DFT results

compound & space group & method & remark & result & lab value \\
\hline
Al$_{2}$N$_{3}$Sc & I$\bar{4}$m2 & PBEsol on HSE06 bands with spin–orbit coupling & - & 300 K ab-plane hole mobility μ$_{h}$ 18.81 cm² V⁻¹ s⁻¹; c-axis μ$_{p}$ at 300 K 28.42 cm² V⁻¹ s⁻¹; 300 K mobility of holes in the loading direction 28.42 cm² V⁻¹ s⁻¹; average hole mobility perpendicular to the stress at 300 K 18.81 cm² V⁻¹ s⁻¹ & - \\
Al$_{3}$InN$_{4}$ & R3m & PBEsol on HSE06 bands with spin–orbit coupling & - & 300 K ab-plane hole mobility μ$_{h}$ 39.31 cm² V⁻¹ s⁻¹; c-axis μ$_{p}$ at 300 K 0.017 cm² V⁻¹ s⁻¹; μ$_{p}$ (∥ strained plane, avg., 300 K) 39.31 cm² V⁻¹ s⁻¹; mobility of holes along the normal to the strained plane at T = 300 K 0.017 cm² V⁻¹ s⁻¹ & - \\
AlGaN$_{2}$ & R3m & PBEsol on HSE06 bands with spin–orbit coupling & - & 300 K ab-plane hole mobility μ$_{h}$ 89.87 cm² V⁻¹ s⁻¹; c-axis μ$_{p}$ at 300 K 16.90 cm² V⁻¹ s⁻¹; 300 K mobility of holes in the loading direction 89.87 cm² V⁻¹ s⁻¹; average hole mobility perpendicular to the stress at 300 K 53.39 cm² V⁻¹ s⁻¹ & Al0.5Ga0.5N (alloy, wurtzite, P63mc): hole mobility = 2.7 cm²/(V s) (film, 2.2e+17 carriers per cm³, p-type, Mg-doped, on AlN/sapphire template) \\
tungstenite (tungsten disulfide) & P6$_{3}$/mmc & PBEsol on HSE06 bands with spin–orbit coupling & - & 300 K ab-plane hole mobility μ$_{h}$ 1002 cm² V⁻¹ s⁻¹; c-axis μ$_{p}$ at 300 K 604.1 cm² V⁻¹ s⁻¹; 300 K mobility of holes in the loading direction 1002 cm² V⁻¹ s⁻¹; average hole mobility perpendicular to the stress at 300 K 803.2 cm² V⁻¹ s⁻¹ & - \\
S$_{2}$TeZn$_{3}$ & P3m1 & PBEsol on HSE06 bands with spin–orbit coupling & - & 300 K ab-plane hole mobility μ$_{h}$ 157.5 cm² V⁻¹ s⁻¹; c-axis μ$_{p}$ at 300 K 2.006 cm² V⁻¹ s⁻¹; μ$_{p}$ (∥ strained plane, avg., 300 K) 157.5 cm² V⁻¹ s⁻¹; mobility of holes along the normal to the strained plane at T = 300 K 2.006 cm² V⁻¹ s⁻¹ & - \\
CuPt-ordered AsGa$_{2}$P & R3m & PBEsol on HSE06 bands with spin–orbit coupling & - & 300 K ab-plane hole mobility μ$_{h}$ 611.4 cm² V⁻¹ s⁻¹; μ$_{p}$ (∥ strained plane, avg., 300 K) 611.4 cm² V⁻¹ s⁻¹ & - \\
BeZnS2 & P3m1 & PBEsol on HSE06 bands with spin–orbit coupling & - & 300 K ab-plane hole mobility μ$_{h}$ 56.05 cm² V⁻¹ s⁻¹; c-axis μ$_{p}$ at 300 K 35.17 cm² V⁻¹ s⁻¹; 300 K mobility of holes in the loading direction 56.05 cm² V⁻¹ s⁻¹; average hole mobility perpendicular to the stress at 300 K 45.61 cm² V⁻¹ s⁻¹ & - \\
Si$_{3}$Sn & P$\bar{4}$m2 & PBEsol on HSE06 bands with spin–orbit coupling & doubtful & 300 K ab-plane hole mobility μ$_{h}$ 3428 cm² V⁻¹ s⁻¹; c-axis μ$_{p}$ at 300 K 3279 cm² V⁻¹ s⁻¹; 300 K mobility of holes in the loading direction 3428 cm² V⁻¹ s⁻¹; average hole mobility perpendicular to the stress at 300 K 3353 cm² V⁻¹ s⁻¹ & - \\